Sn5Se7 in C2/m, (010) surface, ending in Sn5Se7 over Sn5Se7 by r2SCAN+rVV10 => half the trace of the surface stress tensor (tensile positive) 0.8 N/m
(0 1 1)-oriented Ca5MoN5 surface in Pbcm, terminated by N over CaN, Ca, Ca (out of Ca2N) and CaMo by DFT-r2SCAN => half the trace of the surface stress tensor (tensile positive) 0.6 N/m